Calculated properties

Al in Fm-3m, in compression along [100], other stresses relaxed / DFT (r2SCAN) / minimum Christoffel stiffness over all directions and polarizations (10% strain in compression) 14.7 GPa
W (tungsten) in Im$\bar{3}$m, under uniaxial strain perpendicular to (110), in-plane lattice parameters fixed / DFT (r2SCAN) / smallest Christoffel matrix eigenvalue ρv² over all directions at 15% tensile strain 18.6 GPa / smallest Christoffel matrix eigenvalue ρv² over all directions at 21% tensile strain 7.0 GPa
RuAl (ruthenium aluminide) in Pm$\bar{3}$m, tensile loading in the [221] direction, uniaxial stress state / DFT (r2SCAN) (remark: run without spin, though a magnetic state lies lower at the highest stress) / smallest Christoffel matrix eigenvalue ρv² over all directions at 10% tensile strain 57.8 GPa / smallest Christoffel matrix eigenvalue ρv² over all directions at 12.5% tensile strain 42.1 GPa
Ge (germanium) in Fd$\bar{3}$m, under (110)[1$\bar{1}$0] shear, all other stress components relaxed / DFT (r2SCAN) / minimum eigenvalue of the acoustic tensor at 24.5% shear strain 7.6 GPa
Ta (tantalum) in Im$\bar{3}$m, triaxial tension, σ$_{1}$ = σ$_{2}$ = σ$_{3}$ / DFT (r2SCAN) / smallest elastic wave modulus under an average linear strain of 4% 35.8 GPa / smallest elastic wave modulus under an average linear strain of 6% 26.9 GPa